Computed values

1. dissociation of adsorbed cyclo[CH2CH2CH2CH2CH] into cyclo[CH2CH2CH2CHCH]* and H* on Si/Ti-terminated Ti5Si3(0001): harmonic transition-state theory on optB88-vdW//rev-vdW-DF2 (remark: the same calculation in rev-vdW-DF2 missed its lab check on barriers; the program warned about an electronic state) log10 of the rate constant of the forward reaction in s⁻¹ at 200 °C 4.9, log10 of the rate constant of the forward reaction in s⁻¹ at 300 °C 6.3, log10 of the rate constant of the forward reaction in s⁻¹ at 400 °C 7.3, lg(k_rev/s⁻¹) at 300 °C, site-normalised, unit coverages -1.1
2. SiC [F-43m], coherent twin boundary on (111), a rotation twin, with 2×10²⁰ free holes per cm³: PBEsol on r2SCAN geometries (remark: not checked against measurements) planar fault energy -14.8 mJ/m²
3. α-aluminium oxide, interstitial Ag: HSE06 dNN(Ag–O) at q = -1 2.20 Å
4. Ga at the Ge site of monolayer GeS in its puckered, phosphorene-type phase (free-standing): rev-vdW-DF2 (remark: not checked against measurements) formation energy when neutral (from solid Ga and diamond-structure Ge) 0.27 eV
5. gaseous Te(OSiMe3)2: PBE0-D3(BJ) distance from the central Te to the ligand O atom 1.937 Å, IAO charge on the central Te 0.86 e, QTAIM charge on the central Te 1.15 e
6. gas-phase reaction Si(CH3)3(OCH3) + SiH(NH2)3 → SiH(CH3)3 + Si(NH2)3(OCH3), second reactant: a molecular model of a hydride on nitride; surface modeled: silicon nitride: ωB97X-D3(BJ) activation entropy at 298 K and 1 bar relative to the separated reactants on the singlet surface -200.6 J/(mol K), ZPE correction to the singlet barrier height measured from the isolated reactants 9.7 kJ mol⁻¹
7. amorphous InGaZnO4 of low density (4.75 g/cm³), O atom (bonded to 2 In and 1 Zn; 3.89 Å from the defect) at an O vacancy holding one H (charge +1; as H on metal; the missing O was bonded to 2 In and 1 Ga; nearest metals Ga at 1.7 Å, In at 2.1 Å, Zn at 3.3 Å, In at 3.4 Å and In at 3.6 Å): r2SCAN (remark: not checked against measurements; a learned potential made the glass; includes a lasting rearrangement of the glass; without the cell's charged background, about 0.2 eV higher per unit of positive charge; with the core hole its sign may differ) O 1s binding energy shift in the initial-state approximation, relative to the O mean in the pristine film 0.30 eV, initial-state O 1s core-level binding energy shift relative to the same atom in the defect-free structure 0.24 eV
8. aqueous half-reaction [IrCl5(H2O)]⁻ + e⁻ ⇌ [IrCl5(H2O)]²⁻: ωB97M-V/C-PCM//B3LYP-D4 with no outer waters and a literature proton hydration energy (remark: the same calculation in ωB97M-V/SMD missed its lab check) standard half-cell reduction potential versus SHE 1.62 V
9. wurtzite gallium(III) nitride, F substituting for N, total spin moment of 1 μB in the +1 charge state and 0 μB in the 0 charge state: r2SCAN (remark: one charge is never the lowest (negative U); this method missed its lab check) E(+1/0) - E_VBM 1.91 eV, E_CBM - E(+1/0) 0.45 eV
10. non-crystalline In-Zn oxide of metal composition In:Zn = 1:1, In atom (neighbours O at 2.10, 2.15, 2.15, 2.16, 2.28 and 2.31 Å; nearest metal Zn at 2.99 Å; 3.07 Å from the defect) at interstitial H (charge 0; as H on metal; nearest metals Zn at 1.7 Å, Zn at 1.8 Å, In at 3.0 Å, In at 3.1 Å and Zn at 3.2 Å): HSE06 on r2SCAN geometries (remark: a learned potential made the glass; the structure isn't a minimum in HSE06; this method's Ga and In couplings were 30 to 70% too small in two measured radicals; the isotropic part lacks core polarization; this form is never the stable one in HSE06) isotropic hyperfine constant A_iso of ¹¹⁵In -42.5 MHz, smallest-magnitude principal value of the ¹¹⁵In hyperfine tensor -41.4 MHz, ¹¹⁵In hyperfine coupling tensor principal component (intermediate in magnitude) -42.6 MHz, strongest principal hyperfine coupling to the indium-115 nucleus -43.5 MHz
11. polar orthorhombic (Pca21) HfO2 with Y on 6.25% of the cation sites and compensating vacancies on 1.56% of the O sites, stress-free, one quasi-random Hf30Y2O63 cell, uniform polarization reversal with oxygen crossing the cation planes, through Pbcm: r2SCAN (remark: the same calculation in r2SCAN+rVV10 missed its lab check; real films switch at far lower fields) ideal coercive field from the steepest point of the switching energy profile, forward 19.3 MV/cm, intrinsic coercive field from the maximum slope of the switching path, backward 19.1 MV/cm
12. the reactant complex of the gas-phase reaction Ru(EtCp)(dmpd) + Si(OH)(NH2)3 → Ru(OSi(NH2)3)(EtCp) + Hdmpd, singlet; second reactant: a molecular model of a silanol on nitride; surface modeled: silicon nitride; Hdmpd: 2,4-dimethyl-1,3-pentadiene, dmpd: 2,4-dimethylpentadienyl: r2SCAN-D4//ωB97X-D3(BJ) (remark: not checked against measurements) enthalpy at 298 K with respect to the infinitely separated reactants -36.1 kJ mol⁻¹
13. MgCp2 adsorbed on dried amorphous SiO2, with strained, exposed Si and 1.4 free OH per nm², coverage 0.69 per nm², reacted: split into MgC5H5 (on O) and C5H5 (on Si), 5 Mg-C bonds opened: r2SCAN+rVV10 (remark: this method missed its lab check; one small patch, and a learned potential made the glass; the surface is metastable, as it has a lower form; other products may be lower) energy of reactive adsorption from the gas phase, negative for exothermic adsorption -2.38 eV
14. parallel-stacked bilayer GaS in the AbbA BccB configuration, sites labeled bottom to top, uppercase for anions and lowercase for cations: HSE06-D3(BJ) on r2SCAN+rVV10 geometries (remark: not checked against measurements) potential step ΔV (upper minus lower vacuum) -7.0 mV
15. hydroxylated monoclinic HfO2(-111), with 2.3 terminal OH and 2.3 bridging OH per nm², surface Hf atom (bonded to 6 O, and to S of the adsorbate; 1.8 Å below the adsorbate-free surface's top heavy atom) beside intact adsorbed EtSH, coverage 0.76 per nm²: PBEsol ΔSCF on r2SCAN+rVV10 geometries (remark: its lab check passed, but had no case like this; less sure for a transition metal in a compound) Hf 4f7/2 binding energy shift relative to the substrate peak 0.10 eV
16. O vacancy holding one H in amorphous Ga-Zn oxide (Ga:Zn = 1:2), H attached to Ga at a distance of 1.58 Å, q = -1, no O closer to H than the one at 2.58 Å: r2SCAN (remark: a learned potential made the glass; this method's wavenumbers just missed their lab check) largest harmonic wavenumber of the hydrogen vibrations 1782 cm⁻¹, q_Bader(H) -0.45 e